{"compound": "ordered Cs0.25Rb0.75BrF", "space_group": "Amm2", "method": "mBEEF", "remark": "doubtful: it includes the strain energy of another functional's geometry", "enthalpy of mixing ΔH_mix from the I4/mmm end members RbBrF and CsBrF [meV per atom]": 6.192}